crystal & space group & system & functional & remark & result \\
\hline
a-InGaZnO4 at a low density of 5.53 g/cm³ & - & In atom (bonded to 5 O; 3.27 Å from the defect) at an O vacancy (charge 0; the missing O was bonded to 2 In and 2 Ga; nearest metals Ga at 1.7 Å, In at 1.8 Å, In at 2.4 Å, Ga at 2.5 Å and In at 3.3 Å) & HSE06 on r²SCAN geometries & such values missed their lab check, which had only other elements; a learned potential made the glass; the sign means little, as η is near 1 & quadrupole coupling C_Q of ¹¹⁵In 156 MHz \\
reaction CHC(a) → C2(a) + H(a) on PtSi(011), Si termination, b < a < c axis convention & - & - & rev-vdW-DF2 & - & C-H distance in the transition state (breaking bond) 1.63 Å; magnitude of the transition state's imaginary frequency (rigid slab) 903 cm-1; net Bader charge on the adsorbate in the transition state -1.46 e; zero-point correction to the forward barrier -0.15 eV \\
fluorinated monoclinic HfO2(001), with 7.6 bridging F per nm² & - & recoil ejection of F from the surface, individual trajectory of fluorine recoiling perpendicularly outward from the very top of the slab, initial kinetic energy 8.735 eV, 2 F–Hf bonds to the surface, 0 K, 1.06 nm² cell & r²SCAN molecular dynamics & the fragment may still share charge with the slab where its flight was stopped & kinetic energy of the F along the normal (at 55.83 fs) 2.13 eV \\
gaseous ScCl2⁻ & - & singlet, anion of: scandium dichloride & ωB97X-D3(BJ) & - & harmonic wavenumber (mode 1 of 4 in ascending order) 25 cm-1; harmonic wavenumber (mode 2 of 4 in ascending order) 29 cm-1; harmonic wavenumber (mode 3 of 4 in ascending order) 264 cm-1; harmonic wavenumber (mode 4 of 4 in ascending order) 398 cm-1 \\
beta-trisilicon tetranitride & P63/m & pair made of a carbon-for-silicon substitution and an aluminum-for-silicon substitution, charge 0, spin 1/2, about C1 symmetry, nucleus: N with 3 Si at 1.74 to 1.75 Å, 2.82 Å from the atom with the most spin & HSE06 & - & principal ¹⁴N hyperfine value (smallest in size) 1.96 MHz; principal ¹⁴N hyperfine value (middle in size) 1.97 MHz; principal ¹⁴N hyperfine value (largest in size) 11.2 MHz; core-polarization part of the isotropic ¹⁴N hyperfine coupling -2.86 MHz \\
Si at the (210)[001] Σ5 STGB of bcc Mo & - & solute coverage 1.13 atoms/nm² & PBEsol & the same calculation in r2SCAN missed its lab check & segregation energy from its most stable site in bulk Mo (negative if bound) (most stable site) -1.27 eV \\
the reaction AlH(CH3)2* + IrCl(CO)3* → AlH(CH3)2Cl* + Ir(CO)3* on Al/Ir-terminated IrAl(110) & - & - & harmonic transition-state theory on optB88-vdW//rev-vdW-DF2 & the same calculation in rev-vdW-DF2 missed its lab check on barriers; a bond is so stretched that an adsorbate may be little more than its pieces; the barrier may be far too high, as the path may not begin at the reactant's lowest pose; only an estimate, as no saddle converged & log10 of the forward rate constant in s⁻¹ (200 °C, per site at unit coverages) 3.5; log10 of the forward rate constant in s⁻¹ (300 °C, per site at unit coverages) 5.0; log10 of the forward rate constant in s⁻¹ (400 °C, per site at unit coverages) 6.1; log10 of the backward rate constant in s⁻¹ (300 °C, per site at unit coverages) -0.9 \\
calcium disilicide & R-3m & calcium vacancy & RPBE + transition-state theory with r²SCAN vibrations & the same calculation in r2SCAN missed its lab check on diffusion in compounds; a lower path may exist & log10 of the defect's own diffusion coefficient in cm²/s at 300 °C (along c) -40.0 \\